LAK + Landauer transport run on interstitial oxygen impurity in an asymmetric Σ75 coincidence boundary of fcc iridium, (3 4̄ 0)/(2 1̄1 10), 52.2°, site at rank 2 of 132 in descending stability according to a machine-learned interatomic potential, solute atoms per area 0.9 nm⁻² (remark: the same calculation in r2SCAN missed its lab check on pure metals' clean boundaries) finished: solute-induced increase in specific grain boundary resistance = 0.013 fΩ m², specific resistance = 0.629 fΩ m², mean electron reflectivity seen from the (3 4̄ 0) grain = 55.9 %, mean electron reflectivity seen from the (2 1̄1 10) grain = 55.2 %, Landauer conductance divided by cross-sectional area = 0.8838 ×10¹⁵ S/m²
ωB97M-V//r²SCAN+rVV10 run on GeCl4 adsorbed on α-cristobalite SiO2(101) with 2.4 OSiMe3 and 2.4 OH per nm², coverage 0.61 per nm², intact (remark: not checked against measurements; distant slab atoms move, so it may depend on the cell's size; one of several forms of this termination) finished: E_slab+ads − E_slab − E_ads,free = -0.45 eV
r2SCAN run on low-density amorphous InGaZnO₄ (5.53 g/cm³), In atom (bonded to 5 O; to 6 O without the defect; 2.52 Å from the defect) at interstitial H (charge -1; as a hydroxyl; nearest metals Zn at 2.4 Å, In at 2.5 Å, In at 2.5 Å, In at 2.6 Å and Ga at 2.9 Å) (remark: not checked against measurements; a learned potential made the glass; it may ionize in a larger cell; metals trap two of the electrons, and in HSE06 such forms are almost never as stable as charge +1; without the cell's charged background, about 0.2 eV higher per unit of positive charge; with the core hole its sign may differ) finished: initial-state In 1s core-level binding energy shift relative to the In average in the defect-free film = 0.41 eV, In 1s binding energy shift in the initial-state approximation, relative to the same atom without the defect = -0.06 eV
scalar-relativistic MP2 run on Se–Os pair (neutral atoms, isolated), lowest state found, E(AB) − E(A) − E(B) (remark: not checked against measurements; lacks spin-orbit coupling, which matters here) finished: E_int at R = 1.8 Å = -0.514 eV, E_int at R = 2 Å = -2.900 eV
harmonic transition-state theory on rev-vdW-DF2 run on the reaction SiI2(CH3)2* → SiI(CH3)2* + I* on Mo(110) (remark: this method missed its lab check on barriers; it probably has a faster way to split; further bonds break past the saddle) finished: log10(kf/s⁻¹) at 200 °C = 12.4, log10(kf/s⁻¹) at 300 °C = 12.4, log10(kf/s⁻¹) at 400 °C = 12.4, log₁₀(k_−1/s⁻¹), reverse step, per site with θ = 1 for each reacting adsorbate, T = 300 °C = 7.6, reactive sticking coefficient at 300 °C (log10) = 0.0
r²SCAN+rVV10 run on free-standing (201) slab of antipolar orthorhombic (Pbca) Hf₀.₅Zr₀.₅O₂ with 7 cation layers, indices based on a 10.0 × 5.2 × 5.1 Å unit cell, layered Hf/Zr ordering, bare surfaces (remark: not checked against measurements; the k-mesh can miss a band edge) finished: electron affinity (EA) from the bulk conduction band minimum, higher-vacuum-level face = 1.97 eV, electron affinity E_vac − EC (bulk EC, lower of the two faces' vacuum levels) = 1.93 eV
r²SCAN+rVV10 run on amorphous Si₄₄O₆₆ cell representing SiOₓ at x = 1.5, one H2 molecule (remark: not checked against measurements; the glass is a bond-switching model) finished: activation energy for permeation, from the gas phase to the top of the easiest path through the glass (median of 5 cells) = 0.30 eV, gas permeation activation barrier with zero-point vibrational energy (free gas to the highest point on the easiest path through the amorphous matrix, median for 5 cells) = 0.41 eV, median Ea for diffusion (highest transition state on the easiest route through the glass vs. the most stable site, n = 5 cells) = 0.44 eV, ZPE-corrected diffusion barrier (highest point on the lowest-barrier path through the glass, relative to the most stable site, median of 5 cells) = 0.49 eV
PW6B95-D3(BJ)//ωB97X-D3(BJ) run on the reactant complex of the gas-phase abstraction Ir(EtCp)(chd) + CH3 → Ir(cyclo[CH2CHCHCHCHCH])(EtCp) + CH4, doublet; chd: 1,3-cyclohexadiene (remark: not checked against measurements) finished: enthalpy at 298 K with respect to the infinitely separated reactants = -2.7 kJ mol⁻¹
HSE06 run on monoclinic HfO2 [P21/c], interstitial B, net spin 1 μB at charge -2 and 0 μB at charge -3, in a metastable form at charge -3 (remark: one charge is never the lowest (negative U); the host also self-traps holes; such values missed their lab check) finished: luminescence band width at 0 K for capture of a hole by the defect with charge -3 = 0.49 eV
rev-vdW-DF2 run on SiCl₃* → SiCl₂* + Cl* on the Si-terminated TaSi₂(101̄2) surface (remark: not checked against measurements) finished: energy change of the surface reaction, each species adsorbed on its own = -0.25 eV
r2SCAN run on O-site vacancy in amorphous quaternary In–Ga–Zn–O, In:Ga:Zn = 1:1:2, 162-atom supercell, sample 5, EF at the CBM, referenced to ½O₂ (remark: a learned potential made the glass; not checked against measurements) finished: E_f + Em (lowest formation energy, long-range migration barrier), q = +2 = 3.82 eV
r²SCAN+rVV10//rev-vdW-DF2 run on reaction Ni(CO)3* → Ni(CO)2* + CO* on Al/Ni-terminated NiAl(110) precovered with 5.3 Al(CH3) per nm², surface cell area 0.94 nm² (remark: this method puts whole depositions too far uphill) finished: energy change of the surface reaction, each species adsorbed on its own = -0.75 eV
r²SCAN ΔSCF on r²SCAN+rVV10 geometries run on bare α-Al2O3(0001), N atom (in C4H12NSi; bonded to 2 C and Si, and to Al of the surface) of reacted SiH3(NEt2) (split into C4H12NSi (on Al and O) and H (on Al)), coverage 0.73 per nm² (remark: its lab check passed, but had no case like this; other products may be lower) finished: N 1s core ionization energy (relative to the vacuum level of the surface with no adsorbate, calibrated using one experimental peak) = 404.45 eV
harmonic transition-state theory on r²SCAN+rVV10//rev-vdW-DF2 run on the reaction RuO2* → RuO* + O* on Ru(10-11) (remark: the same calculation in rev-vdW-DF2 missed its lab check on barriers) finished: log10(kf/s⁻¹) at 200 °C = 4.9, log10(kf/s⁻¹) at 300 °C = 6.4, log10(kf/s⁻¹) at 400 °C = 7.5, log₁₀(k_−1/s⁻¹), reverse step, per site with θ = 1 for each reacting adsorbate, T = 300 °C = 5.3, reactive sticking coefficient at 300 °C (log10) = 0.0
HISS run on beta-Si3N4 [P63/m], vacancy of Si, net spin 0 μB at charge -2 and 1 μB at charge -3 (remark: a lower electronic state was found; such values missed their lab check) finished: E(q = -2, Req of q = -3) − E(q = -2, Req of q = -2) = 2.78 eV, E(q = -3, Req of q = -2) − E(q = -3, Req of q = -3) = 3.49 eV
a collision-limit estimate on r²SCAN-D4//PBE0-D3(BJ) run on gas-phase reaction BaEt2 → BaEt + Et (remark: not checked against measurements) finished: log10 of the upper-bound first-order rate constant (s⁻¹) in the high-pressure limit at 200 °C = 0.8, log10 of the upper-bound first-order rate constant (s⁻¹) in the high-pressure limit at 300 °C = 4.0, log10 of the upper-bound first-order rate constant (s⁻¹) in the high-pressure limit at 400 °C = 6.3
r²SCAN+rVV10 run on Si(100)-(2×1):H with one H on each dimer atom, etch step (*Si)2(*SiH)SiH + HF(g) + H2O(g) → (*Si)(*SiH)SiHF + *SiH + H2O(g) (HF breaking the Si-Si back bond, with H2O as the proton's relay), 1.18 nm² surface cell (remark: not checked against measurements) finished: coadsorption energy of the two molecules before reaction (negative = bound) = -0.78 eV, energy of reaction between the separated reactants and the separated products = -0.51 eV, E(adsorbed products) − E(separated reactants) = -0.86 eV, desorption energy (E_des) of the gas-phase product = 0.35 eV
ωB97M-V//PBE0-D3(BJ) run on the gas-phase reaction In(allyl)Cl2 → InCl2 + allyl (remark: not checked against measurements) finished: ΔH_diss(298 K) of the bond = 194.5 kJ mol⁻¹, Gibbs free energy of reaction at 298 K and 1 bar = 148 kJ mol⁻¹, Gibbs free energy of reaction at 500 K and 1 bar = 114 kJ mol⁻¹, Gibbs free energy of reaction at 700 K and 1 bar = 79 kJ mol⁻¹
HISS run on tin substituting for gallium together with added hydrogen near the amorphous Al₂O₃/amorphous InGaZnO₄ interface, 6.9 Å deep in a-InGaZnO₄, measured from interface 1 (remark: one site in one model; includes a wider rearrangement of the stack; not checked against measurements) finished: DFT reaction energy of passivation against H₂ molecules, EF at mid-gap in amorphous InGaZnO₄ (negative values exothermic) = -2.35 eV
r²SCAN+rVV10//rev-vdW-DF2 run on the reaction AlCpCl* → AlCl* + (Cp)* on Al/Sc-terminated Al3Sc(111) (remark: the same calculation in rev-vdW-DF2 missed its lab check) finished: energy barrier for the surface reaction from the adsorbed initial state = 0.34 eV
rev-vdW-DF2 run on parallel bilayer of ZrS2 on H-MoTe2 midway between AbA BcA and AbA CaB stacking, bottom-up stacking notation, uppercase anions, strained into a commensurate 1×1 cell (remark: not checked against measurements; rough, as the gap is nearly or fully closed; sensitive to the choice of valence shells) finished: energy with respect to AbA BcA stacking = 32.26 meV per unit cell, van der Waals gap (distance between facing atomic planes) = 3.275 Å
PBEsol ΔSCF on HSE06 geometries run on model of the nitrided SiO₂–4H-SiC(112̄0) interface, C atom (bonded to 3 Si at 1.78 to 1.79 Å; 0.0 Å from the defect's centre; 0.7 Å into the 4H-SiC from the interface) at a C dangling bond (backed by three Si) (charge -1; 0.7 Å into the 4H-SiC from the interface) in a stack (remark: atoms' shifts narrowly missed their lab check; one small model of the interface) finished: C 1s core-level shift relative to the same atom in the defect-free structure = -2.28 eV, C 1s initial-state shift referenced to the same atom without the defect = -1.85 eV, final-state relaxation contribution to the C 1s BE shift vs. the same atom with no defect = -0.43 eV
DLPNO-CCSD(T)/CBS//B3LYP-D4 plus ωB97M-V/SMD solvation run on aqueous cleavage of the Si-C bond of Si(OH)3-CH2NH2 (a cluster model of a low-k film, as made or after a plasma) by water, associative mechanism, in pure water, 3 extra water molecules treated explicitly (remark: this method missed its lab check; the change with temperature is unreliable) finished: log₁₀(k_TST/s⁻¹) per bond (pure H₂O, 80 °C) = -4.0, log₁₀(k_TST/s⁻¹) per bond (pure H₂O, 160 °C) = -2.5
HSE06 on r²SCAN geometries run on amorphous oxide of In and Ga in the atomic ratio 2:1, O atom (bonded to 2 In and 2 Ga; 2.82 Å from the defect) at an O vacancy holding two H (charge 0; as two H on metals; the missing O was bonded to 3 In and 1 Ga; nearest metals Ga at 1.9 Å, In at 2.2 Å, In at 2.3 Å, In at 2.5 Å and In at 3.4 Å) (remark: such values missed their lab check; a learned potential made the glass) finished: ¹⁷O quadrupolar coupling constant C_Q = -2.39 MHz
RPBE ΔSCF on r²SCAN+rVV10 geometries run on uncovered (111) face of CoSi₂ with a terminal silicon–cobalt–silicon trilayer, surface Si atom (bonded to 3 Co and 3 Si, and to O of the adsorbate; 0.1 Å below the adsorbate-free surface's top heavy atom) beside reacted HCOOH (split into OH (on Si) and CHO (on Co and Si)), coverage 0.91 × 10¹⁴ cm⁻² (remark: its lab check passed, but had no case like this; other products may be lower) finished: Si 2p3/2 XPS peak position on a Fermi-referenced binding-energy scale calibrated with one measured line = 99.78 eV, binding energy offset of the silicon 2p3/2 photoemission peak from the substrate's own peak = 0.28 eV
optB88-vdW//rev-vdW-DF2 run on Ti(NH₂)I₃* → Ti(HI)(NH)I₂* on N/Ti-terminated TiN(100) (remark: this method puts whole depositions too far uphill) finished: energy change of the surface reaction, each species adsorbed on its own = 2.24 eV
PBE0-D3(BJ)/SMD//B3LYP-D4 run on H₃PO₄-assisted hydrolysis of the Si–N bond in SiH₃-NHSiH₃ (a cluster model of H-rich nitride or polysilazane) in aqueous solution, 3 added explicit waters, c(etchant) = 1 mol/L, along the associative path (remark: this method missed its lab check) finished: free energy of the pre-reaction complex with respect to the isolated reactants at 25 °C = 28.2 kJ mol⁻¹, first transition-state free energy referenced to the reactants at infinite separation (silicon–oxygen bond formation, 25 °C) = 51.7 kJ mol⁻¹, free energy ΔG of the reaction intermediate referenced to infinitely separated reactants (adduct, 25 °C) = 26.3 kJ mol⁻¹, Gibbs energy ΔG of the post-reactive complex relative to the reactants at infinite separation (25 °C) = -21.0 kJ mol⁻¹
optB88-vdW//rev-vdW-DF2 run on SiCl₃I* → SiCl₃* + I* on the Si-terminated Mo₃Si(110) surface (remark: not checked against measurements; an adsorbed state has a lower form, perhaps behind a barrier) finished: energy change of the surface reaction, each species adsorbed on its own = -1.41 eV
HSE06 run on Al3Ni [Pnma] (remark: not checked against measurements) finished: total Fermi surface area, summed over both spins = 20.2 Å⁻², average carrier speed at the Fermi level = 8.75 ×10⁵ m/s, DOS at EF = 0.240 states/(eV atom)
DD-RSH-CAM run on alpha-Ga₂O₃ [R3̄c], Cr interstitial (Crᵢ) (remark: a lower state may be missing; less sure for a partly filled d or f shell; an unsure finite-size correction; the carriers may be the host's own; a charge may not be stable; the host's gap may be too wide; this method missed its lab check) finished: ε(4+/6+) − Ev = 0.55 eV, Ec − ε(4+/6+) = 5.35 eV
ωB97M-V//ωB97X-D3(BJ) run on gas-phase ion-pair formation e⁻ + Si(GeH3)(OMe)3 → Si(OMe)3⁺ + GeH3⁻ + e⁻ (remark: not checked against measurements) finished: Eth (thermochemical, 0 K) = 7.65 eV
PBEsol run on Cu [Fm-3m], solute Al on the (111) surface, unreconstructed, with the B step (close-packed, with a triangular microfacet), on the vicinal (332) surface with terraces 11.7 Å wide, one Al per 7.6 Å of step, with Al in place of a top-layer Cu atom at the step's foot finished: vertical distance above the unrelaxed step edge = -2.02 Å, Δx from the unrelaxed step edge (+x towards the lower terrace) = 0.83 Å, shortest aluminum-copper distance = 2.49 Å